## Ni$_{3}$Si (I4/mmm)
r2SCAN results
unscreened plasma energy of free electrons: 3.87 eV
least unscreened plasma energy over polarisations: 3.63 eV
lowest plasmon: 19.84 eV
plasmonic quality −ε1/ε2 at 633 nm: 0.38
sunlight absorbed by an opaque piece: 36 %
daylight through a 10 nm film: 21 %

## MgInF$_{6}$ (Fm-3m)
r2SCAN results
unscreened plasma energy of free electrons: 1.36 eV
lowest plasmon: 1.39 eV
width of clear window above plasmon: 9.01 eV
sunlight absorbed by an opaque piece: 85 %
daylight through a 10 nm film: 100 %
mean interband ε2 from 800 to 2500 nm: 0.78

## HfRhPt$_{2}$ (P4/mmm)
r2SCAN results
unscreened plasma energy of free electrons: 4.64 eV
least unscreened plasma energy over polarisations: 4.54 eV
lowest plasmon: 13.30 eV
sunlight absorbed by an opaque piece: 46 %
daylight through a 10 nm film: 20 %
width of hyperbolic range: 0.00 eV

## L12 HfAl$_{3}$ (Pm-3m)
r2SCAN results
unscreened plasma energy of free electrons: 7.30 eV
lowest plasmon: 16.62 eV
plasmonic quality −ε1/ε2 at 633 nm: 0.18
sunlight absorbed by an opaque piece: 34 %
daylight through a 10 nm film: 31 %
mean interband ε2 from 800 to 2500 nm: 28